{"formula": "MoCl5 adsorbed on Mo(321) precovered with 10.8 NH per nm²", "case": "1.11 nm² cell", "xc": "rev-vdW-DF2", "remark": "this method missed its lab check on clean surfaces; the layer rearranges into a higher form than its reference, and a lower one may exist; an adsorbed state may be short-lived; it may split as it lands", "change in adsorption energy relative to the clean surface (positive = weaker binding) [eV]": 3.26}
{"formula": "CH2OH on acac-precovered Ru(0001) (2.5 acac/nm²)", "case": "1.59 nm² cell, acac: acetylacetonate", "xc": "RPBE//rev-vdW-DF2", "remark": "the same calculation in rev-vdW-DF2 missed its lab check on clean surfaces; the clean surface's cell may differ in width", "change in adsorption energy relative to the clean surface (positive = weaker binding) [eV]": -0.01}
{"formula": "(CH3)2NNH2 adsorbed on Ir(111) with a precoverage of 7.8 NH nm⁻²", "case": "1.03 nm² cell", "xc": "rev-vdW-DF2", "remark": "this method missed its lab check on clean surfaces; the layer has a lower arrangement that the search missed; it binds differently on the clean surface", "change in adsorption energy relative to the clean surface (positive = weaker binding) [eV]": 1.08}
{"formula": "Ni(CO)4 on the Ni/Si-terminated (111) surface of NiSi at an initial I coverage of 4.3 atoms nm⁻²", "case": "1.16 nm² cell", "xc": "RPBE//rev-vdW-DF2", "remark": "the same calculation in rev-vdW-DF2 missed its lab check on clean surfaces; an adsorbed state may be short-lived; it binds differently on the clean surface", "change in adsorption energy relative to the clean surface (positive = weaker binding) [eV]": -0.27}